Q: What does DFT (r2SCAN) give for sigma-Ta₂Al(110) surface (outermost layer Ta₆Al₂, subsurface TaAl₂)?
A: The work function is 4.3 eV.

Task: estimate the r2SCAN+rVV10 result for the (101) surface of Ba7SnBi2O2 (space group I4/mmm) (ending in half a plane of BaO over Ba).
Answer: work function 2.1 eV

Task: estimate the DFT (r2SCAN) result for L21 ScNi₂Sn(111) surface (outermost layer Sc, subsurface Ni).
Answer: work function 2.7 eV

Q: What does DFT (r2SCAN) give for tetragonal Mn₅GeB₂(101) surface (space group I4/mcm, no. 140) (outermost layer Mn, subsurface B, Mn and Ge)?
A: The work function is 4.0 eV.

Q: What does DFT (r2SCAN) give for χ-Fe₅C₂(100) surface (outermost layer Fe, subsurface C)?
A: The work function is 4.2 eV.

Task: estimate the DFT (r2SCAN) result for hexagonal ordered Hf₀.₅Ti₀.₅As(0001) surface (space group P6₃mc, no. 186) (outermost layer As, subsurface Hf).
Answer: work function 5.7 eV

Task: estimate the DFT (r2SCAN) result for monoclinic Ca₄Fe₉O₁₇(110) surface (space group C2, no. 5) (outermost layer 2 O, subsurface Fe, FeO₃, Ca, 2 Fe and O).
Answer: work function 4.6 eV

Q: What does DFT (r2SCAN) give for monoclinic CoIr₃(100) surface (space group C2/m, no. 12) (outermost layer CoIr, subsurface 2 Ir)?
A: The work function is 5.2 eV.

Q: What does DFT (r2SCAN) give for the (100) surface of L12 Mn3Ir (space group Pm-3m) (ending in MnIr over 2 Mn)?
A: The work function is 4.5 eV.

Q: What does DFT (r2SCAN) give for tetragonal MnCo₅Al₄(100) surface (space group P4/mmm, no. 123) (outermost layer MnAl₄, subsurface 5 Co)?
A: The work function is 3.6 eV.

Q: What does DFT (r2SCAN) give for the (10-11) surface of Sc4Ir3Zn (space group R-3m) (ending in Zn over Sc)?
A: The work function is 3.5 eV.

Task: estimate the DFT (r2SCAN) result for the (100) surface of BaPtGe3 (space group I4mm) (ending in BaPtGe3 over BaPtGe3).
Answer: work function 3.7 eV

Q: What does DFT (r2SCAN) give for hexagonal LiDySn(10-11) surface (space group P6₃mc, no. 186) (outermost layer Li, subsurface 2 Sn and LiDy₄)?
A: The work function is 3.6 eV.

Task: estimate the DFT (r2SCAN) result for orthorhombic Ru₂Si₃(110) surface (space group Pbcn, no. 60) (outermost layer Si, subsurface Si and 2 Ru).
Answer: work function 4.7 eV

Task: estimate the DFT (r2SCAN) result for the (10-11) surface of La2Au4SnBi (space group P-3m1) (ending in Au over Sn and Au).
Answer: work function 4.4 eV

Q: What does DFT (r2SCAN) give for cubic PaPt₅(110) surface (space group F-43m, no. 216) (outermost layer 2 Pt, subsurface PaPt₃)?
A: The work function is 4.9 eV.

Task: estimate the DFT (r2SCAN) result for the (001) surface of Pr5GeSi2 (space group I4/mcm) (ending in half a plane of Ge over 2 Pr).
Answer: work function 3.2 eV

Task: estimate the DFT (r2SCAN) result for tetragonal Mg₂Au₃Zn(001) surface (space group P4/mmm, no. 123) (outermost layer half a plane of Zn, subsurface Au).
Answer: work function 4.2 eV

Task: estimate the DFT (r2SCAN) result for the (001) surface of HfZrAu4 (space group P4/mmm) (ending in Au over Hf).
Answer: work function 5.2 eV

Q: What does DFT (r2SCAN) give for cubic TbOsGa₃(111) surface (space group Pm-3m, no. 221) (outermost layer 3 Ga, subsurface Ga)?
A: The work function is 4.4 eV.

Task: estimate the DFT (r2SCAN) result for the (131) surface of LaPtSn3 (space group Cmmm) (ending in PtSn3 over 2 La).
Answer: work function 3.9 eV

Q: What does DFT (r2SCAN) give for tetragonal LaMgPdGe₂(103) surface (space group I-4m2, no. 119) (outermost layer half a plane of Mg, subsurface Ge)?
A: The work function is 3.6 eV.

Q: What does DFT (r2SCAN) give for the (101) surface of Mo3P (space group I-42m) (ending in half a plane of P over Mo)?
A: The work function is 4.3 eV.

Task: estimate the DFT (r2SCAN) result for tetragonal URuSb₂(100) surface (space group P4/nmm, no. 129) (outermost layer URuSb₂, subsurface URuSb₂).
Answer: work function 4.0 eV

Task: estimate the DFT (r2SCAN) result for cubic Mg₃Cr₂Al₁₈(111) surface (space group Fd-3m, no. 227) (outermost layer 3 Al, subsurface 3 Al and 6 Al).
Answer: work function 4.4 eV

Task: estimate the DFT (r2SCAN) result for hexagonal CoAl₆Si₂(0001) surface (space group P-62m, no. 189) (outermost layer Al₃Si₂, subsurface CoAl₃).
Answer: work function 4.5 eV

Q: What does DFT (r2SCAN) give for tetragonal MnAlSi(101) surface (space group I4mm, no. 107) (outermost layer Si, subsurface Mn)?
A: The work function is 5.0 eV.

Q: What does DFT (r2SCAN) give for rhombohedral Zr₃ON(10-10) surface (space group R-3, no. 148) (outermost layer half a plane of Zr₃ON, subsurface Zr₃ON)?
A: The work function is 3.1 eV.

Q: What does DFT (r2SCAN) give for tetragonal BaIrGe₃(001) surface (space group I4mm, no. 107) (outermost layer Ir, subsurface 2 Ge)?
A: The work function is 5.1 eV.

Q: What does r2SCAN+rVV10 give for orthorhombic CsUZrTe₅(010) surface (space group Pmma, no. 51) (outermost layer half a plane of Cs, subsurface 2 Te)?
A: The work function is 3.4 eV.

Q: What does DFT (r2SCAN) give for tetragonal Sr₂FeMoO₆(001) surface (space group I4/m, no. 87) (outermost layer FeMoO₄, subsurface Sr₂O₂)?
A: The work function is 4.0 eV.

Task: estimate the DFT (r2SCAN) result for the (11-20) surface of SrAu6In4 (space group P-6) (ending in half a plane of In over In and Au).
Answer: work function 4.2 eV